crystal  space group  system  theory  remark  result
Al1 Rh1 Ru1  I4mm, #107  neutral Rh(Ru), 27-site supercell  SCAN  -  density of states N(E) averaged over approximately EF ± 0.4 eV 1.132 states/eV per atom
VCrMo2N4  P-3m1  (11-20) surface, 4.2 Å film  DFT (PBE)  doubtful  work function 3.96 eV